Calculated properties

formula, space group, case, theory, result
C6H8B2O4, P-1, +1.2% biaxial strain in the (010) plane, N12-SX, computed minimum direct energy gap 4.440 eV
TiHfIn, P4/nmm, on the lattice of ScHfIn, SG4, "near-Fermi-level density of states (DOS, window half-width ≈ 0.2 eV) 1.081 states/eV per atom"